Calculated properties

Within DFT (PBEsol), a (100) thin film of La2Rh2Pd (thickness ≈ 9 Å, indices referred to the ordered cell, Lu substituted for the outermost La) is found to have a near-Fermi-level density of states (DOS, window half-width ≈ 0.2 eV) of 0.777 states/eV per atom. Within r2SCAN+rVV10, I substituting for At (site 1 of 4) in CdAt3 (C2) (1 in 24) (remark: doubtful: it includes the strain energy of another functional's geometry) is found to have an energy of substitution of -0.29 eV. Within r2SCAN meta-GGA, monoclinic SbAlTe3 (P21/m) is found to have a shortest interatomic distance of 2.544 angstrom. The (11-20) surface plane of rhombohedral Hf6InN (R-3) (4.2 Å thick) was studied in HSE06 hybrid DFT, where its computed energy gap equals 0.00 eV. Within r2SCAN+D3(BJ)-ATM, orthorhombic La2YAg6Al6 (Fmmm) (remark: doubtful: it includes the strain energy of another functional's geometry) is found to have an E_f of -0.33 eV atom⁻¹. Within r2SCAN+rVV10, the point defect C_N (next to 2 Ge and 1 Hf) in monoclinic HfGeN2O (Cm) (site fraction 1/14) is found to have a net spin magnetic moment per cell of 1 μ_B and a largest local magnetic moment (spin contribution) of 0.552 μ_B. monoclinic Ca3HfZr2N6 (C2/m) was studied in HSEsol, where its computed lowest direct band-gap energy E_dir equals 1.679 eV and its hole eff. mass (directional harmonic avg.) equals 0.387 m_e. Within HSE12s, the (010) surface plane of monoclinic Hf4NbC2N3 (Cm) (6.8 Å thick) (remark: doubtful) is found to have a near-Fermi-level density of states (DOS, window half-width ≈ 0.2 eV) of 0.235 states/eV per atom. Within DFT (PBEsol), hexagonal PtCu6Zn (P-6m2) is found to have a near-Fermi-level density of states (DOS, window half-width ≈ 0.4 eV) of 0.349 states/eV per atom. Within r2SCAN+D3(BJ), monoclinic HfSnPtS2Se4 (Cm) is found to have a mean atomic volume of 23.4 A^3/atom. Within HSEsol, trigonal ZrTi4Se10 (P-3m1) is found to have a near-Fermi-level density of states (DOS, window half-width ≈ 0.4 eV) of 0.138 states/eV per atom. Within DFT (PBEsol), rhombohedral MgHf2C (R3m) (remark: without LO-TO splitting) is found to have a highest-frequency Γ mode without LO–TO splitting of 611 1/cm. Within HISS, the (101) surface plane of tetragonal V5S4 (I4/m) (11.8 Å thick) (remark: doubtful: it includes the strain energy of another functional's geometry) is found to have a surface formation energy of 1.60 J m-2. A neutral Sc interstitial in Sc2Ga2GeO8 (C2/m) (26-atom cell) was studied in DFT (PBEsol) (remark: doubtful), where its net spin magnetic moment per cell equals 0.500 μ_B and its largest local magnetic moment (spin contribution) equals 0.061 μ_B. Within r2SCAN meta-GGA, the point defect Li_In in TiAl3-type Pd3In (site fraction 1/8) (remark: doubtful) is found to have an energy of substitution of 1.30 eV. Within DFT (PBEsol), cubic KTlCl2 (Fm-3m) is found to have a lowest zone-centre optic mode frequency (negative when imaginary) of 59.64 1/cm, a mean electronic dielectric constant ε∞ of 3.955, an isotropically averaged refractive index n(λ → ∞) of 1.989 and a double refraction (ne − no) of 0.000. Within rVV10, a (11-20) thin film of CuO2Br (approximately 9 Å thick, indexed in the unit cell of the ordered structure) is found to have a near-Fermi-level density of states (DOS, window half-width ≈ 0.2 eV) of 0.730 states/eV per atom, a spin polarisation in the vicinity of the Fermi level of -8.86 % and a largest local magnetic moment (spin contribution) of 0.320 μ_B. Within MS-PBEl, rhombohedral WAu9Sn2 (R3) (large pair separation) is found to have a near-Fermi-level density of states (DOS, window half-width ≈ 0.4 eV) of 0.475 states/eV per atom. orthorhombic Cs2ZrI3Cl3 (Fmm2) was studied in AM05, where its computed largest Eg near the Fermi energy equals 1.840 eV and its computed ε(lowest unoccupied) − ε(highest occupied) equals 1.840 eV. Within r2SCAN meta-GGA, a vanadium dopant on a Si site (site 1 of 3) in trigonal GeSi5C5Sn (P3) (site fraction 1/15) is found to have a lattice constant a of 5.681 angstrom, a unit-cell parameter c of 5.436 angstrom, a ⟨d⟩ from the doped site to its 3 NNs of 1.991 angstrom and a volumetric strain based on volume per atom of 0.641 %. Within HSE06 hybrid DFT, the point defect Si_In (next to 2 P and 2 Sb) in orthorhombic In4P3Sb (Pmm2) (site fraction 1/16) is found to have a computed largest Eg near the Fermi energy of 0.514 eV and a computed ε(lowest unoccupied) − ε(highest occupied) of 0.000 eV. Within N12, the point defect v_Ti^× in tetragonal TiAu4Zn3 (P4/mmm) (32-atom host supercell) is found to have a near-Fermi-level density of states (DOS, window half-width ≈ 0.4 eV) of 0.525 states/eV per atom. The point defect H_i^× in rhombohedral SrAsH (R3m) (36-atom host supercell) was studied in HSE06 hybrid DFT, where its computed largest Eg near the Fermi energy equals 0.876 eV and its computed ε(lowest unoccupied) − ε(highest occupied) equals 0.000 eV. tetragonal Ta3Mo5 (I4/mmm) was studied in DFT (PBEsol), where its computed energy gap equals 0.00 eV.